## the reaction Mo((CH3)3CN)2(N(CH3)2)2* → Mo(CH3C(CH2)(CH3)N)((CH3)3CN)(N(CH3)2)2* + H* on Mo(110) precovered with 1.1 (CH3)3CN per nm², 1.75 nm² cell
harmonic transition-state theory on rev-vdW-DF2 results
remark: this method missed its lab check on clean surfaces' barriers; may be too fast, as any rise to the separated fragments isn't counted
log10 γ (reaction probability per gas-phase collision with the surface, no blocking by the layer, 300 °C): 0.0

## reaction AlH3(N(CH3)3)* → AlH3* + N(CH3)3* on Ru(0001) precovered with 13.8 Al per nm², surface cell area 1.02 nm²
harmonic transition-state theory on rev-vdW-DF2 results
remark: this method missed its lab check on clean surfaces' barriers; the surface itself rearranges; no saddle, as the path falls straight to the products; may be too fast, as any rise to the separated fragments isn't counted
log10 of the probability of reaction per surface impingement from the gas at 300 °C: 0.0